Simulation summary

| Compound | Symmetry | System | Method | Remark | Result |
|---|---|---|---|---|---|
| Br adsorbed on clean TiN(100), coverage 5.6 nm⁻² | - | A = 0.71 nm² per surface cell | r²SCAN+rVV10 | - | work function 5.79 eV; change in work function from the unmodified surface 2.99 eV |
| H-adsorbed Cu(100) (θ = 3.9 H/nm², initially adsorbate-free surface) | - | A = 1.01 nm² per surface cell | rev-vdW-DF2//r²SCAN+rVV10 | r2SCAN+rVV10 missed its lab check on level shifts | work function 4.76 eV; change in work function from the unmodified surface 0.00 eV |
| Ta adlayer on the Al-terminated Al₃Ta(110) surface | - | lateral cell area: 1.4 nm² | rev-vdW-DF2 | - | work function (0.7 per nm²) 4.09 eV; mean Bader charge per adsorbate (0.7 per nm²) -0.43 e; work function (17.2 per nm²) 4.01 eV; mean Bader charge per adsorbate (17.2 per nm²) -0.12 e |
| lone Pt atom on free-standing graphene with a 4-vacancy cluster comprising one C site and its three adjacent sites | - | adatom binding site, substrate supercell of 68 atoms | r²SCAN+rVV10 | - | work function (on the atom's side) 4.51 eV |
| adlayer of Cp on N-terminated ε-TaN(10-11) | - | lateral cell area: 1.96 nm² | rev-vdW-DF2 | a forced packing, past saturation | work function (4.1 per nm²) 3.68 eV; mean Bader charge per adsorbate (4.1 per nm²) -0.66 e |
| an adlayer of MoCp on Mo/Si-terminated tetragonal MoSi2(110) | - | 1.25 nm² cell | rev-vdW-DF2 | at best metastable in rev-vdW-DF2 | work function (4.0 per nm²) 3.40 eV; mean Bader charge per adsorbate (4.0 per nm²) -0.02 e |
| CH₃* adlayer on β-Mo₂N(001) (Mo/N termination) | - | lateral cell area: 1.08 nm² | rev-vdW-DF2 | the surface itself rearranges | work function (13.0 per nm²) 3.99 eV; mean Bader charge per adsorbate (13.0 per nm²) -0.24 e |
| RhAl | Pm-3m | free-standing 0.21 nm thick (110) film, 1 atomic layer | PBEsol on rescaled r²SCAN geometries | this method missed its lab check on elements' work functions | work function 5.19 eV |
| an adlayer of SiF on Ir(111) | - | 1.03 nm² cell | rev-vdW-DF2 | the surface itself rearranges; at best metastable in rev-vdW-DF2; lies above a mixture of thinner and denser layers in rev-vdW-DF2 | work function (14.5 per nm²) 6.31 eV; mean Bader charge per adsorbate (14.5 per nm²) 0.75 e |
| atomic Si adsorbed on Si-terminated Mo₃Si(110) | - | lateral cell area: 1.35 nm² | rev-vdW-DF2 | - | work function (0.7 per nm²) 4.75 eV; mean Bader charge per adsorbate (0.7 per nm²) -0.14 e; work function (3.0 per nm²) 4.78 eV; mean Bader charge per adsorbate (3.0 per nm²) -0.12 e; work function (5.9 per nm²) 4.85 eV; mean Bader charge per adsorbate (5.9 per nm²) -0.12 e |
| pseudomorphic V film on the bare TaC(100) surface | - | 3 ML film | r²SCAN+rVV10 | - | work function 3.83 eV; shortest distance from the first layer to substrate C 2.00 Å; Bader charge per atom of the first layer 0.40 e; magnitude of the top layer's Hirshfeld spin moment per atom 1.21 μB; top layer's d-band centre relative to the Fermi level 0.71 eV |
| NiAl (nickel monoaluminide) | Pm3̄m | isolated [111] nanowire with a diameter of 0.42 nm, made, 6 atoms/cell, cell formula Al₃Ni₃ | RPBE on rescaled r²SCAN geometries | this method missed its lab check on elements' work functions | work function 4.07 eV |
| layer of adsorbed CO on aluminum-terminated RuAl (100) | - | lateral cell area: 1.07 nm² | rev-vdW-DF2 | - | work function (11.2 per nm²) 5.19 eV; mean Bader charge per adsorbate (11.2 per nm²) -0.46 e; work function (13.0 per nm²) 5.27 eV; mean Bader charge per adsorbate (13.0 per nm²) -0.49 e; work function (14.9 per nm²) 5.35 eV; mean Bader charge per adsorbate (14.9 per nm²) -0.51 e |
| F-adsorbed Al(111) (θ = 14.5 F/nm², initially adsorbate-free surface) | - | A = 0.83 nm² per surface cell | rev-vdW-DF2//r²SCAN+rVV10 | a rebuilt layer, which a real surface needn't reach; r2SCAN+rVV10 missed its lab check on level shifts | work function 5.54 eV; change in work function from the unmodified surface 1.29 eV |
| one Ir atom on free-standing graphene with a divacancy rebuilt as three pentagons and three heptagons | - | where it lands, in a periodic sheet of 70 atoms | r²SCAN+rVV10 | - | work function (on the atom's side) 4.13 eV |
| Al₃Ti (titanium trialuminide) | I4/mmm | isolated [100] nanowire with a diameter of 0.46 nm, made, D022 structure, 4 atoms per repeat, as Al3Ti | PBEsol on rescaled r²SCAN geometries | this method missed its lab check on elements' work functions | work function 3.88 eV |
| CoSi₂ (cobalt disilicide) | Fm3̄m | freestanding 0.92 nm (111) film, 9 atomic layers, Si termination top and bottom, bulk-truncated d_12(Si–Co) = 0.77 Å | PBEsol on rescaled r²SCAN geometries | this method missed its lab check on elements' work functions | work function 5.24 eV |
| CoAl (cobalt monoaluminide) | Pm3̄m | isolated [111] nanowire with a diameter of 1.06 nm, made, 38 atoms/cell, cell formula Al₁₉Co₁₉ | RPBE on rescaled PBEsol geometries | this method missed its lab check on elements' work functions | work function 4.53 eV |
| SiH₃ on Mo(321) | - | lateral cell area: 1.11 nm² | rev-vdW-DF2 | at best metastable in rev-vdW-DF2 | work function (3.6 per nm²) 4.63 eV; mean Bader charge per adsorbate (3.6 per nm²) -0.52 e; work function (4.5 per nm²) 4.66 eV; mean Bader charge per adsorbate (4.5 per nm²) -0.52 e; work function (5.4 per nm²) 4.63 eV; mean Bader charge per adsorbate (5.4 per nm²) -0.47 e |
| pseudomorphic Ru on Ni(110) | - | 2 monolayers | r²SCAN+rVV10 | - | work function 4.79 eV; shortest distance from the first layer to substrate Ni 2.54 Å; Bader charge per atom of the first layer 0.00 e; magnitude of the top layer's Hirshfeld spin moment per atom 0.36 μB; top layer's d-band centre relative to the Fermi level -1.74 eV |
| an adlayer of atomic N on Si-terminated ZrSi2(021) (axes c < a < b) | - | 0.92 nm² cell | rev-vdW-DF2 | the surface itself rearranges; lies above a mixture of thinner and denser layers in rev-vdW-DF2 | work function (6.6 per nm²) 4.35 eV; mean Bader charge per adsorbate (6.6 per nm²) -2.08 e; work function (8.7 per nm²) 4.82 eV; mean Bader charge per adsorbate (8.7 per nm²) -2.02 e; work function (10.9 per nm²) 4.66 eV; mean Bader charge per adsorbate (10.9 per nm²) -2.04 e |
| W (wolfram) | Im3̄m | isolated [111] nanowire with a diameter of 1.65 nm, made, 37 atoms per unit cell | RPBE on rescaled r²SCAN geometries | this method missed its lab check on elements' work functions | work function 4.48 eV |
| AlCl/θ-CuAl₂(001), Al-terminated surface | - | lateral cell area: 1.46 nm² | rev-vdW-DF2 | at best metastable in rev-vdW-DF2 | work function (10.9 per nm²) 5.80 eV; mean Bader charge per adsorbate (10.9 per nm²) 0.07 e |
| H(ads) layer on Ni/Si-terminated NiSi(010) (unit cell with b < a < c) | - | lateral cell area: 1.16 nm² | rev-vdW-DF2 | - | work function (10.4 per nm²) 4.98 eV; mean Bader charge per adsorbate (10.4 per nm²) -0.48 e; work function (13.9 per nm²) 5.01 eV; mean Bader charge per adsorbate (13.9 per nm²) -0.41 e; work function (17.3 per nm²) 4.93 eV; mean Bader charge per adsorbate (17.3 per nm²) -0.39 e |
| Ag | Fm-3m | free-standing 1.31 nm diameter [111] nanowire, 55 atoms per repeat | r2SCAN meta-GGA | this method missed its lab check on elements' work functions | work function 4.13 eV |
| pseudomorphic Pt/Ir(110) | - | 2 ML film | r²SCAN+rVV10 | - | work function 5.25 eV; shortest distance from the first layer to substrate Ir 2.75 Å; Bader charge per atom of the first layer -0.05 e; magnitude of the top layer's Hirshfeld spin moment per atom 0.00 μB; top layer's d-band centre relative to the Fermi level -2.34 eV |
| pseudomorphic Fe/Cu(111) | - | 1-ML overlayer | r²SCAN+rVV10 | - | work function 4.91 eV; shortest distance from the first layer to substrate Cu 2.57 Å; Bader charge per atom of the first layer 0.09 e; magnitude of the top layer's Hirshfeld spin moment per atom 2.93 μB; top layer's d-band centre relative to the Fermi level -1.30 eV |
| IrAl | Pm-3m | free-standing 1.06 nm thick (110) film, 5 atomic layers, with 7.9 N atoms/nm² adsorbed in an ordered layer on the top face | r2SCAN meta-GGA | this method missed its lab check on elements' work functions; the adsorbed layer is unstable against desorbing as molecules | work function (mean of the top and bottom faces) 5.53 eV |
| pseudomorphic Ti/Nb(110) | - | 1-ML overlayer | r²SCAN+rVV10 | - | work function 4.00 eV; shortest distance from the first layer to substrate Nb 2.74 Å; Bader charge per atom of the first layer 0.32 e; magnitude of the top layer's Hirshfeld spin moment per atom 1.60 μB; top layer's d-band centre relative to the Fermi level 1.42 eV |
| layer of adsorbed NH on silicon-terminated TaSi₂ (101̄2) | - | lateral cell area: 1.53 nm² | rev-vdW-DF2 | the surface itself rearranges; at best metastable in rev-vdW-DF2 | work function (16.4 per nm²) 3.84 eV; mean Bader charge per adsorbate (16.4 per nm²) -1.43 e |
| Al₃Sc (scandium trialuminide) | Pm3̄m | freestanding 1.02 nm (100) film, thickness 5 atomic layers, two Al-terminated surfaces, plus an ordered top-side Cl adlayer, areal density 6 at./nm² | r2SCAN meta-GGA | this method missed its lab check on elements' work functions | work function (mean of the top and bottom faces) 4.22 eV |
| ethylcyclopentadienyl adsorbates on rhodium (211) | - | lateral cell area: 1.78 nm² | rev-vdW-DF2 | - | work function (2.2 per nm²) 3.75 eV; mean Bader charge per adsorbate (2.2 per nm²) -0.23 e; work function (2.8 per nm²) 3.66 eV; mean Bader charge per adsorbate (2.8 per nm²) -0.25 e; work function (3.4 per nm²) 3.63 eV; mean Bader charge per adsorbate (3.4 per nm²) -0.27 e |